Computed values

Formula	Space group	Case	Functional	Remark	Result
cubic Mn3Si	Fm-3m	Sn-for-Si substitution, sublattice concentration 1/8	GGA-PBEsol	doubtful	N(E) within ~0.4 eV of EF 0.941 states/eV per atom; spin polarization near EF 67.10 %; total magnetization of the cell 8.442 μ_B; largest single-site spin moment (m_max) 2.373 μ_B
Cs2TlMnCl6	-	thin (110)-oriented layer, thickness t ≈ 8 Å (ordered-cell indices), I substitution at the outermost Cl sites	PBEsol+DMFT	-	largest screened d-shell local moment in the paramagnetic phase 4.489 μ_B; largest equal-time local magnetic moment of any d shell 4.555 μ_B